DFT results

NiF$_2$ surface with (110) orientation, top Ni atom (originally bonded to 5 F) carrying 1 hfac (the surface has 1 F fewer), surface unit cell of 1.20 nm² by r²SCAN+rVV10 -> Bader charge q of the nickel atom 1.49 e, total Bader charge on the ligands -0.73 e, outward relaxation of the Ni atom 0.06 Å, shortest bond distance from the Ni atom to the surface 1.98 Å, number of remaining Ni–surface bonds 5
monoclinic HfO$_2$ [P2$_1$/c], iridium interstitial, total magnetic moment 0 μB for q = +3 and 1 μB for q = +2 by DD-r²SCAN (remark: a lower electronic state was found; the host also self-traps holes; from an extrapolated curve; such barriers missed their lab check, and real ones can be far lower) -> classical barrier for hole capture at charge state +2 (configuration-coordinate diagram) 0.02 eV
Si [Fd-3m], ordered Zn-for-Si substitution (1 per 16 Si sites), Si$_{15}$Zn (F-43m), uncharged cell, stretched in the [111] direction with all other strains free to relax by r2SCAN meta-GGA -> deformation energy ΔE at 1% strain in tension 0.9 meV per atom, deformation energy ΔE at 2.5% strain in tension 5.1 meV per atom, deformation energy ΔE at 5% strain in tension 18.8 meV per atom, deformation energy ΔE at 7.5% strain in tension 42.1 meV per atom, deformation energy ΔE at 10% strain in tension 75.9 meV per atom, deformation energy ΔE at 12.5% strain in tension 119.2 meV per atom
SiH4 adsorbed on bare diamond(100), with symmetric dimers (2×1), coverage 0.99 per nm², intact by r²SCAN+rVV10 (remark: this method missed its lab check; a lower magnetic state wasn't used; at best metastable, as a reacted form is lower in r2SCAN+rVV10) -> binding energy to the surface (negative if bound) -0.26 eV
COOH(a) → COH(a) + O(a) on the Co(0001) facet by r²SCAN+rVV10//rev-vdW-DF2 (remark: not checked against measurements) -> energy of reaction with all species adsorbed separately -0.12 eV
bare Mo(110) surface, reaction MoO2Cl2 → MoOCl2* + O* at a full inhibitor layer of 3-hexyne (bound by hexyne → C6H9* + ½ H2; 3.3 per nm²), 1.54 nm² surface unit cell by rev-vdW-DF2//r²SCAN+rVV10 (remark: not checked against measurements; from a constrained structure, not a true saddle; the top may be a constrained point on the way into the layer) -> ΔE‡ relative to the separated reactants 0.50 eV, transition-state energy difference between the inhibited and uninhibited surfaces (inhibited − uninhibited, each at its best site) 5.14 eV
amorphous oxide of Ga and Zn in the atomic ratio 1:5, O atom (bonded to 4 Zn at 1.95 to 2.04 Å), pristine structure from quench run 1 by HSE06 on r²SCAN geometries (remark: such values missed their lab check; a learned potential made the glass) -> C_Q (e²qQ/h) of ¹⁷O 1.92 MHz
4H-SiC [P63mc], N on C's site next to a vacancy of Si, 4H polytype, charge -2, C1 but nearly Cs symmetry, atom: the defect's N, with 3 Si as neighbours by r2SCAN meta-GGA -> Einstein wavenumber ν̃_E in the stiffest direction with the remaining atoms held fixed 773 1/cm, second-highest vibrational wavenumber from the single-atom partial Hessian (all other atoms frozen) 763 1/cm, lowest principal Einstein frequency of the atom with the rest of the lattice held fixed 451 1/cm